{"compound": "stannite-type Cu₂ZnSiTe₄", "system": "neutral missing Cu atom, Cu-rich", "method": "r2SCAN+rVV10", "defect formation energy [eV]": 0.03}
{"compound": "ilmenite-type CuVO3", "space_group": "R-3", "system": "neutral O vacancy, O-rich", "method": "r2SCAN+rVV10", "defect formation energy [eV]": 4.10}
{"compound": "Y₄TiN₅", "space_group": "I4", "system": "neutral missing N atom, N-rich", "method": "DFT (r2SCAN)", "defect formation energy [eV]": 3.74}
{"compound": "Cr₃Rh₅", "space_group": "Amm2", "system": "neutral missing Cr atom, Cr-rich", "method": "DFT (r2SCAN)", "defect formation energy [eV]": 2.09}
{"compound": "orthorhombic perovskite PbRuO₃", "space_group": "Pnma", "system": "neutral missing O atom, O-rich", "method": "DFT (r2SCAN)", "defect formation energy [eV]": 3.50}
{"compound": "Sr₆BiAl(BO₃)₆", "space_group": "R3̄", "system": "neutral missing O atom, O-rich", "method": "DFT (r2SCAN)", "defect formation energy [eV]": 5.49}
{"compound": "CaNiSi₂O₆", "space_group": "C2/c", "system": "neutral missing O atom, O-rich", "method": "r2SCAN+U", "defect formation energy [eV]": 5.92}
{"compound": "CsVN₂", "space_group": "Fd3̄m", "system": "neutral missing N atom, N-rich", "method": "DFT (r2SCAN)", "defect formation energy [eV]": 2.95}
{"compound": "MgIn₂N₂", "space_group": "R3̄m", "system": "neutral missing N atom, N-rich", "method": "DFT (r2SCAN)", "defect formation energy [eV]": 0.89}
{"compound": "Sm₃GaO₆", "space_group": "Cmc2₁", "system": "neutral missing O atom, O-rich", "method": "DFT (r2SCAN)", "defect formation energy [eV]": 5.09}
{"compound": "Rb₂Pt₃S₄", "space_group": "Fmmm", "system": "neutral missing S atom, S-rich", "method": "hybrid DFT (HSE06)", "defect formation energy [eV]": 2.55}
{"compound": "Nd₃B₂N₄", "space_group": "Immm", "system": "neutral missing N atom, N-rich", "method": "DFT (r2SCAN)", "defect formation energy [eV]": 3.21}